Computed values

* RP Ca5Zr4O13, stress-free, space group Cmc2_1, ideal Ruddlesden-Popper cell axes a ≤ b, single domain at 0 K and fixed strain: DFT-LDA (remark: not checked against measurements) static dielectric constant ε0 in the a direction 26.4, static permittivity in the b direction 26.4, c-axis static κ 29.3